We ran r2SCAN+rVV10//rev-vdW-DF2 on CH₂NC* ⟶ CHNC* + H* at the Ni-terminated (100) facet of δ-phase Ni₂Si (lattice constants b < a < c) (remark: not checked against measurements) and found that its reaction energy at infinite separation of the adsorbed species is 0.54 eV.

We ran r²SCAN on the 72 Ga atoms in amorphous Ga₂O₃ (defect-free quenched configuration #1) (remark: such values missed their lab check; a learned potential made the glass) and found that its mean absolute ⁷¹Ga quadrupolar coupling constant C_Q over all sites is 16.1 MHz, its ⁷¹Ga QCC C_Q (mean magnitude over the 33 atoms with oxygen coordination number 4) is 16.8 MHz, its ⁷¹Ga QCC C_Q (mean magnitude over the 34 atoms with oxygen coordination number 5) is 15.7 MHz and its ⁷¹Ga QCC C_Q (mean magnitude over the 5 atoms with oxygen coordination number 6) is 14.3 MHz.